{"formula": "Ir(111), with a quarter layer of O in fcc hollows (2×2)", "case": "surface Ir atom (bonded to O and 9 Ir, and to Ge of the adsorbate; 1.2 Å below the adsorbate-free surface's top heavy atom; one of 3 alike) beside reacted GeCl4 (split into ClGe (on Ir) and 3 × Cl (on Ir)), coverage 0.98 per nm²", "xc": "r²SCAN ΔSCF on r²SCAN+rVV10 geometries", "remark": "its lab check passed, but had no case like this; other products may be lower", "Ir 4f7/2 BE (vs. E_F, one-point calibration to experiment) [eV]": 60.69, "ΔE_B(Ir 4f7/2) relative to the substrate line [eV]": -0.12, "initial-state Ir 4f7/2 chemical shift referenced to the substrate signal [eV]": -0.25, "final-state term of ΔE_B(Ir 4f7/2) relative to the substrate peak [eV]": 0.13}
{"formula": "amorphous InGaZnO4 of low density (5.24 g/cm³)", "case": "Ga atom (bonded to 4 O; 3.43 Å from the defect) at an O vacancy holding one H (charge +1; as H on metal; the missing O was bonded to 1 In, 1 Ga and 1 Zn; nearest metals Zn at 1.8 Å, In at 2.0 Å, Ga at 2.8 Å, Zn at 3.0 Å and Zn at 3.3 Å)", "xc": "LAK on r²SCAN geometries", "remark": "such values missed their lab check; a learned potential made the glass; the structure isn't a minimum in HSE06", "⁷¹Ga quadrupole coupling C_Q (eQV_zz/h) [MHz]": -16.7}
{"formula": "tetragonal barium titanate", "sg": "No. 99", "case": "B_Ba", "xc": "HSE06", "remark": "the perfect host is probably unstable at 0 K", "nearest-neighbor B-O distance (charge state +1) [Å]": 1.38, "B displacement from the ideal lattice site, charge state +1 [Å]": 1.72, "nearest-neighbor B-O distance (charge state 0) [Å]": 1.38, "B displacement from the ideal lattice site, charge state 0 [Å]": 1.71}
{"formula": "low-cristobalite SiO₂(101) with 4.9 single silanol groups per square nanometre", "case": "reaction Hf-O-H* + SiCl4 → Hf-O-SiCl3* + HCl (next cycle's ligand exchange; following O-H* + HfCl4 → O-HfCl3* + HCl and then O-HfCl3* + H2O → O-HfCl2(OH)* + HCl and then O-HfCl2(OH)* + H2O → O-HfCl(OH)2* + HCl and then O-HfCl(OH)2* + H2O → O-Hf(OH)3* + HCl; the grafted Hf is bonded to one O and one OH of the surface), lateral cell area of 1.63 nm²", "xc": "transition-state theory on ωB97M-V//r²SCAN+rVV10", "remark": "r2SCAN+rVV10 missed its lab check on barriers", "log10(rate/s⁻¹) per free site from the gas at 1 Torr, 100 °C": 3.0, "log10(rate/s⁻¹) per free site from the gas at 1 Torr, 200 °C": 2.5, "log10(rate/s⁻¹) per free site from the gas at 1 Torr, 300 °C": 2.2, "log10(rate/s⁻¹) per free site from the gas at 1 Torr, 400 °C": 2.1, "log10 of the rate coefficient in s⁻¹ for the barrier crossing out of an intermediate at 100 °C": -2.2, "log10 of the rate coefficient in s⁻¹ for the barrier crossing out of an intermediate at 200 °C": 0.9}
{"formula": "the gas-phase ion-pair formation e⁻ + Ti(vinyl)4 → Ti(vinyl)3⁺ + C2H3⁻ + e⁻", "xc": "r²SCAN-D4//ωB97X-D3(BJ)", "remark": "not checked against measurements", "thermochemical threshold at 0 K [eV]": 8.12}
{"formula": "H2O adsorbed on Ru(0001), with a quarter layer of O in hcp hollows (2×2)", "case": "coverage 0.99 per nm², intact", "xc": "r²SCAN+rVV10", "remark": "not checked against measurements", "E_ad (negative values indicate attraction to the surface) [eV]": -1.01}
{"formula": "an N vacancy near the interface of Si3N4 on the polar faces of GaN", "case": "1.4 Å into the amorphous Si3N4 from interface 2, the N face, (000-1), of GaN against Si3N4, at a site bonded to 3 Si", "xc": "HSE06", "remark": "one site in one model; not converged with the cell's size; this method missed its lab check", "thermodynamic charge transition level ε(+1/-1) referenced to the GaN valence band maximum [eV]": 2.75, "E_C − E_t (+1/-1, GaN) [eV]": 0.46, "trap energy E_T − E_V for the +1/-1 transition, with respect to the a-Si₃N₄ valence band [eV]": 2.43, "E_C − E_t (+1/-1, a-Si₃N₄) [eV]": 2.01}
{"formula": "clean copper (100) surface", "case": "reaction aniline → NHPh* + H* (by N-H scission), 1.01 nm² slab cell, gas phase at 10 Pa", "xc": "transition-state theory on r²SCAN+rVV10", "remark": "this method missed its lab check on sticking probabilities", "Arrhenius activation energy of the reaction from the adsorbed state at 250 °C [eV]": 1.00, "log10 of the attempt frequency for reaction from the adsorbed state in s⁻¹ at 250 °C": 12.9, "log k (base 10, k in s⁻¹) for the surface reaction from the adsorbed state at 250 °C": 3.2, "log10 of the rate constant of the reverse reaction in s⁻¹ at 250 °C": 2.8, "log10 of the fraction of impinging molecules that react at 250 °C": -1.2}
{"formula": "isolated neutral Si–Fe atom pair", "case": "zero of energy at infinitely separated atoms, lowest electronic state obtained", "xc": "scalar-relativistic PBE0", "remark": "not checked against measurements", "interatomic potential energy U(r) at r = 0.2 Å [eV]": 6998.9, "interatomic potential energy U(r) at r = 0.25 Å [eV]": 4475.7, "interatomic potential energy U(r) at r = 0.3 Å [eV]": 2934.5, "interatomic potential energy U(r) at r = 0.35 Å [eV]": 1980.0, "interatomic potential energy U(r) at r = 0.4 Å [eV]": 1384.2, "interatomic potential energy U(r) at r = 0.45 Å [eV]": 997.9}
{"formula": "m-hafnium oxide", "case": "Nb_Hf-v_O complex, 3-coordinate O site, mean O–Hf bond length 2.08 Å, spin-only moments 1 μB (charge -2) and 2 μB (charge -3), charge -2 in a higher-lying local minimum", "xc": "HSE06", "remark": "the spin is unsure", "ΔQ (-2/-3) [amu^½ Å]": 3.13, "peak atomic displacement for the -2/-3 charge-state pair [Å]": 0.19}
{"formula": "gaseous P(OMe)2", "case": "name: dimethoxophosphorus", "xc": "r²SCAN-D4//ωB97X-D3(BJ)", "remark": "not checked against measurements", "ionisation energy (vertical) [eV]": 7.67, "adiabatic ionization energy [eV]": 6.56, "vertical first electron affinity [eV]": 0.20, "electron affinity (adiabatic) [eV]": 0.47, "vertical photodetachment energy of the anion [eV]": 0.67}
{"formula": "zinc blende Si₀.₅Ge₀.₅", "case": "Siᵢ, an ordered alloy, charge 0, C1 symmetry, local vibrational mode: the highest of 4", "xc": "r2SCAN", "vibrational frequency in the harmonic approximation [cm-1]": 473, "harmonic frequency calculated in the 64-atom host supercell with one k-point [cm-1]": 483, "harmonic wavenumber for ²⁸Si → ³⁰Si isotopic substitution at the Si atom of the defect [cm-1]": 465}